Simulation summary

Formula  Method  Remark  Bond dissociation energy D_0 [eV]
gas-phase dissociation AsCl2(NEt2) → AsCl(NEt2) + Cl  ωB97M-V//ωB97X-D3(BJ)  not checked against measurements  3.31